Calculated properties

| compound | system | functional | remark | result |
|---|---|---|---|---|
| the aqueous cleavage of the Si-Si bond of SiH2(SiH3)-SiH3 (a cluster model of silicon) by HF | 2 further explicit waters, etchant at 1 mol/L, associative path | ωB97M-V/C-PCM//B3LYP-D4 | this method missed its lab check; the change with temperature is unreliable | log10 of the Eyring rate per bond in s⁻¹ (80 °C, 1 mol/L of etchant) -9.7 |
| acid hydrolysis of the Si–O bond in the SiO2 cluster model Si(OSiH3)F2-OSiH3 by aqueous H3O⁺ | associative attack at 1 molar etchant, with 4 more water molecules included explicitly | LC-ωPBE-D3(BJ)/SMD//B3LYP-D4 | this method missed its lab check; the change with temperature is unreliable; probably too high, as the hydronium must stay beside the bond | log10 of the Eyring rate per bond in s⁻¹ (80 °C, 1 mol/L of etchant) 1.4; log10 of the Eyring rate per bond in s⁻¹ (160 °C, 1 mol/L of etchant) 1.6 |
| breaking of the Si-Ge bond in a cluster model of SiGe, SiH2(OH)-Ge(SiH3)3, on reaction with HF2⁻ in the aqueous phase | associative attack at 1 molar etchant, with 3 more water molecules included explicitly | PBE0-D3(BJ)/SMD//B3LYP-D4 | this method missed its lab check; the change with temperature is unreliable; rough, as its top isn't a saddle; ωB97M-V's barriers for Ge and SiGe are far above those from measured etch rates | log10 of the Eyring rate per bond in s⁻¹ (80 °C, 1 mol/L of etchant) 4.7 |
| attack of HCl(aq) that breaks the Si–N bond of Si(NH2)2F-NHSiH3 (a cluster representing silicon nitride) | extra explicit H2O: 3, etchant: 1 mol/L, preassociated, mechanism: associative | DLPNO-CCSD(T)/CBS//B3LYP-D4 plus ωB97M-V/SMD solvation | this method missed its lab check; the change with temperature is unreliable; probably overstates the barrier, as another protonated group would leave first; another of the molecules may react from a side branch more easily; ωB97M-V's Si-N barriers are far below those from measured etch rates | log10 of the Eyring rate per bond in s⁻¹ (80 °C, 1 mol/L of preassociated etchant) 1.1 |
| the aqueous cleavage of the B-O bond of [BF3-OSiH3]⁻ (a cluster model of borosilicate glass) by OH⁻ | 3 further explicit waters, etchant at 1 mol/L, direct path with no adduct | ωB97M-V/C-PCM//B3LYP-D4 | this method missed its lab check; the change with temperature is unreliable; continuum solvation is poor at so high a charge | log10 of the Eyring rate per bond in s⁻¹ (80 °C, 1 mol/L of etchant) -18.4 |
| H3O⁺-assisted hydrolytic Si–C bond rupture in aqueous medium (Si(OH)3-CH2Si(OH)3 cluster for SiC or SiCO) | 3 extra explicit H2O, [etchant] = 1 M, dissociative mechanism | LC-ωPBE-D3(BJ)/SMD//B3LYP-D4 | this method missed its lab check; the change with temperature is unreliable; probably too high, as the hydronium must stay beside the bond | log10 of the Eyring rate per bond in s⁻¹ (80 °C, 1 mol/L of etchant) -13.4; log10 of the Eyring rate per bond in s⁻¹ (160 °C, 1 mol/L of etchant) -10.5 |
| the aqueous cleavage of the Si-O bond of Si(CF3)(OH)2-OSiH3 (a cluster model of a low-k film or a silane's monolayer) by water | 3 further explicit waters, in pure water, associative path | LC-ωPBE-D3(BJ)/SMD//B3LYP-D4 | this method missed its lab check; the change with temperature is unreliable | log10 of the Eyring rate per bond in s⁻¹ (80 °C, in pure water) 4.7; log10 of the Eyring rate per bond in s⁻¹ (160 °C, in pure water) 4.5 |
| silicon–bromine bond cleavage by HF in aqueous media on a halogen-etched silicon surface modeled as a Si(SiH3)3–Br cluster | associative attack at 1 molar etchant, with 4 more water molecules included explicitly | r2SCAN-D4/SMD//B3LYP-D4 | this method missed its lab check; the change with temperature is unreliable; rough, as its top isn't a saddle | log10 of the Eyring rate per bond in s⁻¹ (80 °C, 1 mol/L of etchant) 6.5 |
| aqueous Ta-O scission with HF as the etching species (TaO(OH)2-OTaO(OH)2 cluster for Ta2O5) | extra explicit waters: 4, etchant: 1 M, path: new group binds to the metal first | PBE0-D3(BJ)/SMD//B3LYP-D4 | this method missed its lab check; the change with temperature is unreliable; the vibrations don't confirm a saddle; the metal has fewer neighbors than in many solids, so may react far more easily than its film; the metal may hold too few waters; ωB97M-V's barriers on metals are below measured ones; forms with a further bridge, which can be much lower, were left out | log10 of the Eyring rate per bond in s⁻¹ (80 °C, 1 mol/L of etchant) 3.8 |
| aqueous Si(GeH3)(OH)2-GeH3 + F⁻ reaction (Si–Ge cleavage, SiGe cluster model) | associative attack at 1 molar etchant, with 4 more water molecules included explicitly | LC-ωPBE-D3(BJ)/SMD//B3LYP-D4 | this method missed its lab check; the change with temperature is unreliable; ωB97M-V's barriers for Ge and SiGe are far above those from measured etch rates | log10 of the Eyring rate per bond in s⁻¹ (80 °C, 1 mol/L of etchant) 4.1 |
| Si–O bond cleavage in the low-k organosilicate cluster model Si(OSiH3)(CH3)2–OSiH3 by HF with HCl in aqueous solution | extra explicit H2O: 3, etchant: 1 mol/L, preassociated, mechanism: associative | LC-ωPBE-D3(BJ)/SMD//B3LYP-D4 | this method missed its lab check; the change with temperature is unreliable | log10 of the Eyring rate per bond in s⁻¹ (80 °C, 1 mol/L of preassociated etchant) -0.7 |
| F⁻-induced scission of the Hf–O bond of Hf(OSiH3)2(OH)-OSiH3 (a model cluster for Hf silicate) in water | extra explicit waters: 3, etchant: 1 M, path: new group binds to the metal first | ωB97M-V/C-PCM//B3LYP-D4 | this method missed its lab check; the change with temperature is unreliable; the metal has fewer neighbors than in many solids, so may react far more easily than its film; the metal may hold too few waters; ωB97M-V's barriers on metals are below measured ones; forms with a further bridge, which can be much lower, were left out | log10 of the Eyring rate per bond in s⁻¹ (80 °C, 1 mol/L of etchant) 1.4 |